Calculated properties

| Formula | Symmetry | Method | Density of states within about 0.4 eV of the Fermi level [states/eV per atom] | Spin polarisation near the Fermi level [%] | Largest spin moment on one atom [μB] |
|---|---|---|---|---|---|
| CaFe2Al3 | Cmcm | WC | 0.643 | -20.67 | 1.368 |